[transition-state theory on rev-vdW-DF2//r2SCAN+rVV10] clean Si(001)-2×1 with rebonded SB steps, reaction Si2H6(g) → Si2H5* + H* (dissociative adsorption) at the two atoms of the upper terrace's last dimer (bare Si and bare Si), 4.73 nm² cell (remark: r2SCAN+rVV10 missed its lab check on barriers; the steps were kept buckled, though a level form with spins is lower in some methods): log10 of the gas-surface reaction rate in s⁻¹ per free site at a reactant gas pressure of 1 Torr and 400 °C = 2.7, log10 of the gas-surface reaction rate in s⁻¹ per free site at a reactant gas pressure of 1 Torr and 600 °C = 2.5, log10 of the gas-surface reaction rate in s⁻¹ per free site at a reactant gas pressure of 1 Torr and 800 °C = 2.4, log10 of the gas-surface reaction rate in s⁻¹ per free site at a reactant gas pressure of 1 Torr and 1000 °C = 2.3, base-10 logarithm of the rate constant (s⁻¹) at 400 °C, with the adsorbed state as the initial state = 9.0, base-10 logarithm of the rate constant (s⁻¹) at 600 °C, with the adsorbed state as the initial state = 9.6